First-principles data

r²SCAN run on ordered In0.25Ga0.75Sb in P-4m2, neutral gallium on the indium site, 32-atom cell, from the pure elements finished: E_form = -0.03 eV
r²SCAN run on TiWMoReS8 in Pmm2 finished: density of states within about 0.4 eV of the Fermi energy = 0.162 states/eV per atom